Calculations on 2H-SiC in P63mc (started as wurtzite) with PBEsol yield a total energy with respect to the P63mc structure (form 1) of 3.11 meV per atom.

With PBE, we obtain for wurtzite zinc sulfide (starting from the wurtzite structure) (remark: doubtful: the k-mesh, or the interpolation on it, may be too coarse) a total energy with respect to the P63mc structure (form 1) of 1.85 meV per atom.